DFT results

Calculations on a sheet of HfTaS2Te2 (space group P2/m) (1 layer) with DFT (LDA) yield a density of states within about 0.2 eV of the Fermi energy of 0.544 states/eV per atom.
Calculations on a (110) film of RuAl (about 8 Å thick) with DFT-PBEsol yield a density of states within about 0.2 eV of the Fermi energy of 0.879 states/eV per atom.
Calculations on the (001) surface of K (space group Im-3m) (13.0 Å film) with r2SCAN+rVV10 (remark: doubtful: the k-mesh, or the interpolation on it, may be too coarse) yield a density of states within about 0.2 eV of the Fermi energy of 0.757 states/eV per atom.
Calculations on SnGe2 (space group #164) with DFT-PBEsol yield a density of states within about 0.2 eV of the Fermi energy of 0.057 states/eV per atom.